Calculated properties

Within r2SCAN ΔSCF, the nearest metal to an H on metal at interstitial H (charge -1) in indium zinc oxide (amorphous, 1 In per 2 Zn) (remark: not checked against measurements; a learned potential made the glass; most sites probably have a lower form) is found to have a 1σ of the In 3d CLS (N = 4 sites with In as that atom) of 0.19 eV. Within LAK ΔSCF on r2SCAN geometries, a metal with a share of the trapped electrons at an O vacancy holding one H (charge -1; with two electrons trapped on metals) in a-InGaZnO4 model prepared by cooling at 270 K/ps (remark: not checked against measurements; a learned potential made the glass; most sites may ionize in a larger cell; some sites aren't minima in HSE06; most sites include a lasting rearrangement of the glass; most sites are probably less stable than at charge +1) is found to have a 1σ of the In 3d CLS (N = 28 sites with In as that atom) of 0.39 eV.